Calculated properties

crystal & system & method & remark & reaction energy (to the adsorbed products, before desorption) [eV] & reaction energy (to the adsorbed product in its lowest form found) [eV] \\
\hline
Nb(110) with a terrace Cl coverage of 3.3 nm⁻² & etch step *NbCl2 + *Cl → NbCl3(g) (the Nb is an adatom, and takes Cl from the terrace), A = 1.23 nm² per surface cell & rev-vdW-DF2//r²SCAN+rVV10 & not checked against measurements & 0.46 & 0.24 \\